DFT results

With RPBE ΔSCF on r2SCAN+rVV10 geometries, we obtain for a W atom (in F5W; bonded to 5 F, and to Pt of the surface) of the adsorbed product of the step WF6 → WF5* + F* on adsorbate-free Pt(111) (coverage 0.94 per nm²) (remark: not checked against measurements; the program warned about the relaxation's electronic state; the product may have lower forms; less sure for a transition metal in a compound) a shift in W 4f7/2 core ionisation energy (binding energy plus adsorbate-free surface work function) relative to tungsten attached to 6 F in WF6 gas of -5.20 eV. Calculations on Hf(NH2)F* → Hf(NH)F* + H* on Hf/N-terminated HfN(100) with rev-vdW-DF2 (remark: this method missed its lab check; the barrier may be too low, as DFT didn't follow the whole path) yield an E_TS − E_IS, with the adsorbed reactant as initial state of 0.85 eV. Calculations on HCOOH on clean hexagonal La2O3(0001) (coverage 0.83 per nm², reacted: split into CHO2 (on La) and H (on O), 1 O-H bond opened) with HSE06-D3//r2SCAN+rVV10 (remark: other products may be lower) yield an energy of reactive adsorption from the gas phase, negative for exothermic adsorption of -2.00 eV. With RPBE//rev-vdW-DF2, we obtain for the reaction SiCl2* → SiCl* + Cl* on Si-terminated Mo3Si(110) precovered with 14.8 F per nm² (1.35 nm² cell) (remark: the surface itself rearranges; the layer rearranges into a higher form than its reference, and a lower one may exist; the layer has a lower arrangement that the search missed; the barrier may be too high, as the path starts above the reactants' lowest state; counts from the reactant's rearranged layer; the top may be too high, as its layer is in a higher form than the reactant's; may include a further rebuilding of the surface; only an estimate, as no saddle converged) an activation energy of the reverse reaction from the separately adsorbed products of 1.45 eV. Calculations on an O atom (bonded to 2 In and 2 Zn; 2.65 Å from the defect) at an O vacancy with one H 2.7 Å away (charge -1; as H on metal; the missing O was bonded to 1 In and 2 Zn; the metals nearest to the vacant site are Zn at 1.2 Å, Zn at 1.8 Å, In at 2.3 Å, Ga at 2.9 Å and Ga at 2.9 Å) in amorphous InGaZnO4 with LAK on r2SCAN geometries (remark: such values missed their lab check; a learned potential made the glass; metals trap two of the electrons, and in HSE06 such forms are almost never as stable as charge +1) yield a NQCC C_Q for ¹⁷O of 3.37 MHz. Calculations on the reaction MoBr* + H* → Mo* + HBr* on Mo/Si-terminated tetragonal MoSi2(110) with harmonic transition-state theory on r2SCAN+rVV10//rev-vdW-DF2 (remark: the same calculation in rev-vdW-DF2 missed its lab check on barriers; a lower path, on which other bonds change too, may exist) yield a log10 of the forward rate coefficient in s⁻¹ per surface site at 200 °C, for unit coverages of the reactants of -10.6, a log10 of the forward rate coefficient in s⁻¹ per surface site at 300 °C, for unit coverages of the reactants of -6.5, a log10 of the forward rate coefficient in s⁻¹ per surface site at 400 °C, for unit coverages of the reactants of -3.6 and a log10 of the reverse rate constant in s⁻¹ at 300 °C, per site at unit coverages of 11.2. With rev-vdW-DF2, we obtain for the reaction Rh(CH2CHCH2)(CO)2* → Rh(CH2CHCH2)(CO)* + CO* on Si-terminated MnP-type RhSi(011) (axes b < a < c) precovered with 3.8 N(CH3)2 per nm² (1.58 nm² cell) (remark: this method missed its lab check on clean surfaces' barriers; the clean surface's value is doubtful) a coverage-induced shift of the transition-state energy from its clean-surface value, both relative to the gas phase of 1.02 eV. With LAK ΔSCF on r2SCAN geometries, we obtain for an In atom (with a share of the trapped electrons; neighbours O at 2.16, 2.30, 2.44, 2.47 and 2.56 Å; nearest metal Zn at 2.69 Å; 1.86 Å from the defect) at an O vacancy holding one H (charge -1; as H on metal; the missing O was bonded to 1 In and 2 Zn; nearest metals Zn at 1.8 Å, In at 1.9 Å, Zn at 1.9 Å, In at 3.1 Å and Ga at 3.5 Å) in amorphous 3:1:2 indium-gallium-zinc oxide (remark: not checked against measurements; a learned potential made the glass; it may ionize in a larger cell; metals trap two of the electrons, and in HSE06 such forms are almost never as stable as charge +1; without the cell's charged background, about 0.2 eV higher per unit of positive charge) a XPS chemical shift ΔE_b of the In 3d level relative to its mean in the defect-free film of -0.39 eV. With HSE, we obtain for substitutional N on an O site near the amorphous HfO2/amorphous SiO2 interface (0.7 Å into the amorphous HfO2 from interface 1, at a site bonded to 1 Hf + 1 Si) (remark: one site in one model; this method missed its lab check) an isotropic hyperfine coupling constant A_iso of the 14N nucleus with the most spin density, charge state 0 of 24.0 MHz. With LAK on r2SCAN geometries, we obtain for an In atom (bonded to 5 O; to 6 O without the defect; 3.83 Å from the defect) at an O vacancy holding one H (charge -1; as H on metal; the missing O was bonded to 1 In and 2 Ga; nearest metals Ga at 1.7 Å, In at 2.0 Å, Ga at 3.0 Å, Ga at 3.5 Å and Ga at 3.5 Å) in non-crystalline In-Ga oxide of metal composition In:Ga = 1:1 (remark: such values missed their lab check, which had only other elements; a learned potential made the glass; it may ionize in a larger cell; metals trap two of the electrons, and in HSE06 such forms are almost never as stable as charge +1; includes a lasting rearrangement of the glass) a ¹¹⁵In NMR quadrupolar coupling parameter C_Q of 341 MHz. With r2SCAN ΔSCF on r2SCAN+rVV10 geometries, we obtain for a surface O atom (bonded to H and 2 Ga; donating an H bond to Cl; 0.9 Å above the adsorbate-free surface's top heavy atom) beside reacted HCl (split into Cl (on Ga) and H (on O)) on bare β-Ga2O3 (010) surface (coverage 0.73 per nm²) (remark: its lab check passed, but had no case like this; the surface is metastable, as it has a lower form; other products may be lower) an O 1s core-level binding energy (CLBE, from the surface's pre-adsorption vacuum level, aligned to one measured peak) of 538.06 eV, a XPS chemical shift of O 1s from the substrate component of 1.72 eV, an O 1s initial-state shift vs. the substrate line of 1.03 eV and a final-state component of the O 1s CLS (referenced to the substrate line) of 0.69 eV. With r2SCAN + T-matrix and Boltzmann transport, we obtain for cobalt in an interstitial position (Co_i) in 2H-AlN (charge +1, 2 unpaired electrons, no free-carrier scattering, averaged over directions) (remark: this method missed its lab check on dopants that give free carriers; the defect's scattering is probably a little low; leaves out scattering by the defect's spin or reorientation) a defect density required to reduce the lattice thermal conductivity by 10% at 300 K of 5.2e+18 cm⁻³ and a defect density required to reduce the lattice thermal conductivity by 50% at 300 K of 7.6e+19 cm⁻³. Calculations on the reaction Ru(acac)2(CO)2* + O* → Ru(acac)2(CO)* + CO2* on Ru(10-15) (acac: acetylacetonate) with rev-vdW-DF2 (remark: this method puts whole depositions too far uphill) yield a reaction energy E_rxn, non-interacting separate adsorbates of -1.27 eV. Calculations on the surface reaction Ir(CH2CHCH2)3_ads → Ir(CH2CHCH2)2_ads + CH2CHCH2_ads on Ir(111) with an O precoverage of 5.0 × 10¹⁴ atoms/cm² (1.61 nm² cell) with rev-vdW-DF2 (remark: this method missed its lab check on clean surfaces' barriers; any barrier to entering the layer is left out; DFT didn't follow the whole path) yield a transition-state energy referenced to the vapour-phase reactant of -1.15 eV. Calculations on O_i near the a-HfO2/a-InGaZnO4 interface (1.1 Å into the amorphous HfO2 from interface 2, bonded to 1 Hf + 1 O + 1 Zn at charge +2, bonded to 3 Hf at charge -2) with HSE (remark: one site in one model) yield a total spin magnetization in charge state -1 of 1 Bohr magnetons, a shortest bond length of the O atom, to Hf, charge state -1 of 2.037 angstrom, an IAO-based partial atomic charge on O at total charge -1 of -0.53 e and a max. Hirshfeld spin per atom (O, q = -1) of 0.62 Bohr magnetons. Calculations on an O atom (bonded to 2 Ta at 1.90 to 2.05 Å with an angle of 130°; 1.8 Å from the defect's centre; 3.2 Å into the amorphous Ta2O5 from the electrode's outer plane) at an O vacancy (1.9 Å into the amorphous Ta2O5 from the electrode's outer plane) in a stack of amorphous Ta2O5 between TiN(001) electrodes with 5.2 more O per nm² with LAK ΔSCF on r2SCAN geometries (remark: atoms' shifts narrowly missed their lab check; one small model of the interface; a lower structure may be missing; the oxide's binding energies are probably too high) yield a Fermi-level-referenced O 1s binding energy (calibrated with one measured line) of 530.20 eV.